Computed values

Crystal  Symmetry  System  Method  Surface energy per unit area [J/m^2]
In2O3  P3121  (0001) surface, 4.9 Å film  DFT (PBEsol)  1.3